Simulation summary

| crystal | space group | method | result |
|---|---|---|---|
| Ga₄LaNa | P-6m2 | DFT-r2SCAN | La 5d electron count per atom (filled states) 2.3; occupied La 5d band center relative to the Fermi level -2.75 eV; La 4f electron count per atom (filled states) 0.2; occupied La 4f band center relative to the Fermi level -1.88 eV; Ga 4s electron count per atom (filled states) 1.1; occupied Ga 4s band center relative to the Fermi level -6.78 eV |
| K3La2ScTe6 | C2/m | r2SCAN+rVV10 | K 3p electron count per atom (filled states) 6.0; occupied K 3p band centre relative to the VBM -13.62 eV; La 5d electron count per atom (filled states) 1.8; La 4f electron count per atom (filled states) 0.2; occupied La 4f band centre relative to the VBM -0.85 eV; Sc 3d electron count per atom (filled states) 1.6 |
| Cl₁₂PdRb₄Sb | P4/mmm | r2SCAN+rVV10 | Sb 5p electron count per atom (filled states) 2.1; Cl 3p electron count per atom (filled states) 5.5; occupied Cl 3p band center relative to the Fermi level -3.12 eV |
| Dy₉O₅Sb₅ | P4/n | DFT-r2SCAN | Dy 5d electron count per atom (filled states) 1.8; occupied Dy 5d band center relative to the Fermi level -4.21 eV; Sb 5s electron count per atom (filled states) 1.5; occupied Sb 5s band center relative to the Fermi level -9.99 eV; Sb 5p electron count per atom (filled states) 3.9; occupied Sb 5p band center relative to the Fermi level -3.01 eV |
| BCaPdPt₂ | P4/mmm | DFT-r2SCAN | Pd 4d electron count per atom (filled states) 9.4; occupied Pd 4d band center relative to the Fermi level -3.23 eV; Pt 5d electron count per atom (filled states) 9.0; occupied Pt 5d band center relative to the Fermi level -3.94 eV; B 2p electron count per atom (filled states) 2.7; occupied B 2p band center relative to the Fermi level -5.19 eV |
| Ba₂GaPt | R3m | r2SCAN+rVV10 | Ba 5p electron count per atom (filled states) 6.0; occupied Ba 5p band center relative to the Fermi level -14.11 eV; Pt 5d electron count per atom (filled states) 9.2; occupied Pt 5d band center relative to the Fermi level -3.18 eV; Ga 4s electron count per atom (filled states) 1.6; occupied Ga 4s band center relative to the Fermi level -6.19 eV |
| Ag₄GaZn₇ | P-3m1 | DFT-r2SCAN | Ga 4p electron count per atom (filled states) 2.6; occupied Ga 4p band center relative to the Fermi level -4.49 eV |
| MgZn4In | F-43m | DFT-r2SCAN | Zn 3d electron count per atom (filled states) 10; occupied Zn 3d band center relative to the Fermi level -8.08 eV; In 5s electron count per atom (filled states) 1.7; occupied In 5s band center relative to the Fermi level -5.86 eV; In 5p electron count per atom (filled states) 3.3; occupied In 5p band center relative to the Fermi level -3.92 eV |
| CuGa₃Ge₂La₃ | P-62m | DFT-r2SCAN | Ge 4p electron count per atom (filled states) 2.7; occupied Ge 4p band center relative to the Fermi level -2.08 eV |
| GaNi₅Se₈ | F-43m | DFT-r2SCAN | Ni 3d electron count per atom (filled states) 8.6; occupied Ni 3d band center relative to the Fermi level -2.60 eV; Ga 4s electron count per atom (filled states) 1.1; occupied Ga 4s band center relative to the Fermi level -8.04 eV; Ga 4p electron count per atom (filled states) 1.8; Se 4p electron count per atom (filled states) 4.5 |
| Ba3Sr12Ca | P4/mmm | DFT-r2SCAN | Ba 5p electron count per atom (filled states) 6.0; occupied Ba 5p band center relative to the Fermi level -14.76 eV |
| AsHgSb | P3m1 | r2SCAN+rVV10 | As 4s electron count per atom (filled states) 1.8; occupied As 4s band center relative to the Fermi level -11.06 eV; As 4p electron count per atom (filled states) 3.6; occupied As 4p band center relative to the Fermi level -3.63 eV |
| Al₄CoFeY₂ | Amm2 | DFT-r2SCAN | Al 3p electron count per atom (filled states) 2.3; occupied Al 3p band center relative to the Fermi level -2.73 eV |
| C₁₆H₂₀FNO₂ | P1 | r2SCAN+rVV10 | C 2p electron count per atom (filled states) 2.8; occupied C 2p band centre relative to the VBM -4.55 eV; H 1s electron count per atom (filled states) 0.7; occupied H 1s band centre relative to the VBM -5.07 eV; O 2p electron count per atom (filled states) 4.5; occupied O 2p band centre relative to the VBM -3.48 eV |
| F₁₂Li₃Mg₄Tl | Im-3 | DFT-r2SCAN | Tl 6s electron count per atom (filled states) 1.9; occupied Tl 6s band centre relative to the VBM -2.01 eV; Tl 6p electron count per atom (filled states) 0.5; occupied Tl 6p band centre relative to the VBM -4.22 eV; F 2p electron count per atom (filled states) 5.8; occupied F 2p band centre relative to the VBM -3.70 eV |
| BaF₇FeNi | Cc | r2SCAN+U | Ba 5p electron count per atom (filled states) 6.0; occupied Ba 5p band centre relative to the VBM -9.73 eV; Ni 3d electron count per atom (filled states) 8.1; occupied Ni 3d band centre relative to the VBM -1.56 eV; Fe 3d electron count per atom (filled states) 5.5; occupied Fe 3d band centre relative to the VBM -6.20 eV |